{"compound": "Zr5C2N3", "space_group": "R-3m", "method": "DFT-PBE", "lattice constant a [Å]": 3.284, "lattice constant c [Å]": 40.20}